Crystal	Symmetry	Theory	Calculated excess of the smallest direct bandgap over the fundamental bandgap at the DD-RSH-CAM level [eV]
kesterite ZnAg$_2$GeS$_4$	I$\bar{4}$, no. 82	DD-RSH-CAM with spin-orbit coupling	0.00
wittichenite-type Cu$_3$SbS$_3$	-	DD-RSH-CAM with spin-orbit coupling	0.21
Bi2Ti4O11	C2/c	DD-RSH-CAM with spin-orbit coupling	0.36
HgAg$_2$SiS$_4$	I$\bar{4}$2m, no. 121	DD-RSH-CAM with spin-orbit coupling	0.20
Cs$_2$Te$_3$	Cmc2$_1$, no. 36	DD-RSH-CAM with spin-orbit coupling	0.04
stannite ZnCu$_2$SiTe$_4$	I$\bar{4}$2m, no. 121	DD-RSH-CAM with spin-orbit coupling	0.07
GaSc$_3$O$_6$	R$\bar{3}$, no. 148	DD-RSH-CAM with spin-orbit coupling	0.09
Hf$_2$Lu$_2$O$_7$	C2/m, no. 12	DD-RSH-CAM with spin-orbit coupling	0.15
NaGaTe2	I4/mcm	DD-RSH-CAM with spin-orbit coupling	0.26
Cd$_3$HgTe$_4$	I$\bar{4}$2m, no. 121	DD-RSH-CAM with spin-orbit coupling	0.00
WY$_2$O$_6$	P2/c, no. 13	DD-RSH-CAM with spin-orbit coupling	0.00
Cd$_2$MgSe$_3$	Imm2, no. 44	DD-RSH-CAM with spin-orbit coupling	0.00
MgCd2S3	Cmc21	DD-RSH-CAM with spin-orbit coupling	0.00
Al$_2$C$_3$N$_6$	R$\bar{3}$c, no. 167	DD-RSH-CAM	0.03
Ga2Si4O11	P1	DD-RSH-CAM with spin-orbit coupling	0.12
wurtzite-derived Mg$_2$SbN$_3$	-	DD-RSH-CAM with spin-orbit coupling	0.00